DFT results

HSE06 gives TiNb3Ru (space group R3m) a heat of formation of -0.2 eV/atom.

PBEsol predicts that Mg3HfZrTiN6 (space group C2) has a heat of formation of -1.5 eV/atom.

r2SCAN predicts that BaSrMg4Cu4 (space group Cmmm) has a heat of formation of 0.0 eV/atom.

BLYP gives ordered Mo0.375W0.625 (space group Pmm2) (remark: doubtful: it includes the strain energy of another functional's geometry) a heat of formation of 0.1 eV/atom.

MACE-MPA-0 (machine-learned potential) predicts that HfSn2GeO8 (space group Cmm2) has a heat of formation of -2.2 eV/atom.

r2SCAN predicts that Si5CGe4 (space group R3m) has a heat of formation of 0.2 eV/atom.

AM05 predicts that CrPbS2 (space group R-3m) (remark: doubtful: it includes the strain energy of another functional's geometry) has a heat of formation of -0.5 eV/atom.

HSE06 predicts that LiInAs (space group P-3m1) has a heat of formation of -0.5 eV/atom.

LDA gives MgIn2S4 (space group I-42m) a heat of formation of -0.9 eV/atom.

r2SCAN predicts that LaHgAsO (space group P4/nmm) has a heat of formation of -1.8 eV/atom.

r2SCAN+D3(BJ) gives MgCd2HgS4 (space group Amm2) a heat of formation of -0.9 eV/atom.

HSE06+D3(BJ) predicts that TiTe2S (space group P2_1/m) has a heat of formation of -0.8 eV/atom.